First-principles data

Within PET-OMat-S (machine-learned potential), the (110) surface of Y2NiF8 (C2/m) (16.5 Å film) is found to have a surface energy of 0.98 J/m2.

Within PBEsol, a (110)-oriented surface of chalcopyrite CuBSe2 (5.6 Å film) is found to have a surface energy of 0.35 J/m2.

A (110)-oriented surface of Sn2Pb3S3Se2 (I4mm, No. 107) (8.9 Å film) was studied in HSE06, where its surface energy equals 0.19 J/m2.

Within r2SCAN+SOC, a (110)-oriented surface of Au2Ba3Ge4 (C2/m, No. 12) (8.3 Å film) (remark: doubtful: it includes the strain energy of another functional's geometry) is found to have a surface energy of 0.67 J/m2.

The (001) surface of Ti2Rh (I4/mmm) (4.8 Å film) was studied in HSEsol (remark: doubtful: it includes the strain energy of another functional's geometry), where its surface energy equals 3.09 J/m2.

A (010)-oriented surface of In3SbS6 (P21/m, No. 11) (7.7 Å film) was studied in HSE06 (remark: doubtful: it includes the strain energy of another functional's geometry), where its surface energy equals 0.23 J/m2.

Within r2SCAN+SOC, a (010)-oriented surface of Sn5In4 (C2/m, No. 12) (7.2 Å film) (remark: doubtful: it includes the strain energy of another functional's geometry) is found to have a surface energy of 0.31 J/m2.

Within r²SCAN, a (100)-oriented surface of CdSeO4 (Pmn21, No. 31) (13.1 Å film) is found to have a surface energy of 0.45 J/m2.